DFT results

crystal	symmetry	functional	result
BiUS4	P2/m	r²SCAN+rVV10 shifted to the HSE06 gap	theoretical offset of the absorption onset above the band gap 0.57 eV; absorption threshold for vertical transitions at α = 10 μm⁻¹ 3.25 eV; direct-transition absorption coefficient α(589 nm) 0.00 per μm; ideal solar cell efficiency η (thickness L = 0.5 μm, direct absorption) 8.0 %
Pb2ScInS5	Cmc2_1	r²SCAN	distance between the nearest indium and sulfur atoms 2.40 Å; distance between the nearest scandium and sulfur atoms 2.54 Å; distance between the nearest lead and sulfur atoms 2.78 Å
BaSc4O6	Cmcm	r²SCAN	ρ × λ (worst axis) 43.2 ×10⁻¹⁶ Ω m²
V2O2F3	P-1	r²SCAN+U	electron effective mass me* at 16° to [1−10] 1.8 m₀; electron effective mass me* at 25° to [110] 5.3 m₀; conduction-band effective mass at 6° from the normal to the (001) plane 21 m₀
SrCaU2O8	R-3m	r²SCAN	electron DOS effective mass 14 m₀; effective density of states at the conduction band edge at 300 K 1.3e+21 cm⁻³; gap to the next-higher conduction band 0.00 eV; hole effective mass 2.1 m₀; density of states effective mass of holes 6.9 m₀; effective valence band density of states (300 K) 4.6e+20 cm⁻³
CoRh2TiO6	R3	r²SCAN+U	first-order pressure coefficient of the electronic gap 6.1 meV/GPa; theoretical band-gap deformation potential dE_g/d ln V -1.35 eV; theoretical derivative of the smallest direct gap with respect to ln V -1.89 eV; logarithmic volume derivative of the magnetic moment -0.01; bulk modulus B 223 GPa
Sr2RhTeO6	C2/m	r²SCAN	V/N 13.8 Å³ per atom
HfNbSe4	C2/m	r²SCAN+rVV10	imaginary part of the interband dielectric function at 3 eV 4.5; imaginary part of the interband dielectric function at 5 eV 8.1